SCAN+rVV10 gives the potassium calcium cadmium phosphide K2CaCdP2 (P-4m2) (remark: doubtful) a hole effective mass (harmonic mean over directions) of 0.913 m₀.
r2SCAN gives AgCuAl2Se4 (I-42m) a hole effective mass (harmonic mean over directions) of 0.417 m₀.
r2SCAN predicts that the bismuth aluminum telluride BiAlTe3 (P2_1/m) has a hole effective mass (harmonic mean over directions) of 0.636 m₀.
r²SCAN+D3(BJ)-ATM gives MgCdZn2S4 (I-42m) a hole effective mass (harmonic mean over directions) of 0.487 m₀.
r2SCAN predicts that the sodium silver zirconium selenide NaAg3ZrSe4 (P-43m) has a hole effective mass (harmonic mean over directions) of 0.666 m₀.
optB86b-vdW predicts that Ga2Al2N3P (Cmm2) (remark: doubtful: the gap is so narrow that the bands may be inverted) has a hole effective mass (harmonic mean over directions) of 0.344 m₀.
r2SCAN predicts that Ba2SbAs3Bi2 (P1) (remark: doubtful: the gap is so narrow that the bands may be inverted) has a hole effective mass (harmonic mean over directions) of 0.795 m₀.
PBEsol predicts that Rb2LaBiTe3S (Pm) has a hole effective mass (harmonic mean over directions) of 0.750 m₀, a VRH shear modulus G of 15.18 GPa, an isotropic Young's modulus in the Voigt–Reuss–Hill (VRH) scheme of 38.58 GPa, a frequency of the highest optical mode at Γ in the computed cell of 203.7 cm^-1, an enthalpy of mixing ΔH_mix from the P2/m end members Rb2LaBiTe4 and Rb2LaBiS4 of 7.786 meV atom⁻¹ and a Poisson's ratio νH in the Hill approximation of 0.271.
PBEsol gives Li4AuNI2 (Immm) (remark: doubtful) a hole effective mass (harmonic mean over directions) of 0.705 m₀.
AM05 gives K6AgAuO2 (P-6m2) (remark: doubtful) a hole effective mass (harmonic mean over directions) of 3.173 m₀.
LDA predicts that Ti2Pt2GeSn (R3m) has a hole effective mass (harmonic mean over directions) of 0.723 m₀, a VRH shear modulus G of 63.97 GPa, an isotropic Young's modulus in the Voigt–Reuss–Hill (VRH) scheme of 170.3 GPa, a C11 of 261.7 GPa and a C12 of 124.8 GPa.
r2SCAN gives Sn2ClF5 (I4mm) a hole effective mass (harmonic mean over directions) of 0.989 m₀.
r2SCAN gives the beryllium zinc telluride BeZnTe2 (Pmc2_1) a hole effective mass (harmonic mean over directions) of 0.355 m₀.
PBEsol predicts that the potassium sodium sulfide KNaS (P6_3/mmc) has a hole effective mass (harmonic mean over directions) of 0.708 m₀, a VRH shear modulus G of 14.77 GPa, an isotropic Young's modulus in the Voigt–Reuss–Hill (VRH) scheme of 36.14 GPa, a C11 of 59.40 GPa and a C12 of 23.75 GPa.
BEEF-vdW gives CsCuClBr (Cmcm) a hole effective mass (harmonic mean over directions) of 4.095 m₀.
r2SCAN gives the cesium lithium antimonide CsLi2Sb (Pmmn) (remark: doubtful) a hole effective mass (harmonic mean over directions) of 0.404 m₀.
r²SCAN-L predicts that Pb2CdSe2Te (P-3m1) has a hole effective mass (harmonic mean over directions) of 0.565 m₀.
r2SCAN gives ZnSc2GeN4 (I-4) (remark: doubtful) a hole effective mass (harmonic mean over directions) of 3.296 m₀.
vdW-DF-cx predicts that LaYTl2Te3S (Pm) has a hole effective mass (harmonic mean over directions) of 0.333 m₀.
TASK gives monocalcium aluminate (CaAl2O4) (Cmcm) a hole effective mass (harmonic mean over directions) of 1.213 m₀.
PBEsol+D3(BJ) predicts that the rubidium lithium zinc selenide RbLiZnSe2 (I-4m2) (remark: doubtful) has a hole effective mass (harmonic mean over directions) of 0.549 m₀.
LDA+U gives the barium gold oxide BaAuO4 (P-1) (remark: doubtful) a hole effective mass (harmonic mean over directions) of 2.327 m₀.
TASK gives the rubidium lithium lead oxide Rb2Li2PbO4 (C2/m) a hole effective mass (harmonic mean over directions) of 2.336 m₀.
r2SCAN gives Li2SrTiO4 (I-42m) a hole effective mass (harmonic mean over directions) of 2.770 m₀.
r2SCAN gives CsCa4P2As (P4/mmm) a hole effective mass (harmonic mean over directions) of 0.587 m₀.
v2-sregTM predicts that BiInSb2Se6 (Cm) (remark: doubtful) has a hole effective mass (harmonic mean over directions) of 0.418 m₀.
AM05 predicts that MgZnPtO4 (Imma) has a hole effective mass (harmonic mean over directions) of 1.684 m₀.
TASK gives Zn5Se2S2Te (Imm2) a hole effective mass (harmonic mean over directions) of 0.410 m₀.
mBEEF predicts that Mg4InGaP2N8 (Pm) (remark: doubtful) has a hole effective mass (harmonic mean over directions) of 1.755 m₀.
mBJ gives Ba2ScAgO4 (P4/mmm) a hole effective mass (harmonic mean over directions) of 1.162 m₀.
r²SCAN+D3(BJ)-ATM predicts that the aluminum hafnium oxide Al2Hf2O7 (C2/m) has a hole effective mass (harmonic mean over directions) of 1.669 m₀.
LDA gives CaMnS2O8 (C2/m) (remark: doubtful) a hole effective mass (harmonic mean over directions) of 3.401 m₀.